{"formula": "Bi3SbS6", "sg": "P21/m, No. 11", "xc": "DD-RSH-CAM with spin-orbit coupling", "calculated band gap [eV]": 1.2}
{"formula": "NaTlO2", "sg": "R-3m", "xc": "DFT-HSE06", "calculated band gap [eV]": 1.8}
{"formula": "BaSr2(PO4)2", "sg": "R-3m, No. 166", "xc": "DFT-HSE06", "calculated band gap [eV]": 7.3}
{"formula": "Ta2S3", "sg": "P21/m", "xc": "r2SCAN+rVV10", "calculated band gap [eV]": 0.0}
{"formula": "BaMo3O10", "sg": "P21/c", "xc": "an optimally tuned hybrid with spin-orbit coupling", "calculated band gap [eV]": 4.2}
{"formula": "GdBiSe3", "sg": "R3m, No. 160", "xc": "DFT-HSE06", "calculated band gap [eV]": 1.7}
{"formula": "Ruddlesden–Popper Ba3Sn2O7", "xc": "DFT-HSE06", "calculated band gap [eV]": 3.5}
{"formula": "Zr8V15SbO56", "sg": "R3, No. 146", "xc": "DFT-HSE06", "calculated band gap [eV]": 4.1}
{"formula": "Mg4CdSe5", "sg": "P3m1", "xc": "r2SCAN+rVV10", "calculated band gap [eV]": 2.2}
{"formula": "CaMg3O4", "sg": "Cmmm, No. 65", "xc": "r2SCAN0", "calculated band gap [eV]": 7.3}
{"formula": "Y2Be2GeO7", "sg": "P-421m, No. 113", "xc": "an optimally tuned hybrid with spin-orbit coupling", "calculated band gap [eV]": 7.6}
{"formula": "GaSiO3", "sg": "P-31m, No. 162", "xc": "HSE06 with spin-orbit coupling", "calculated band gap [eV]": 5.4}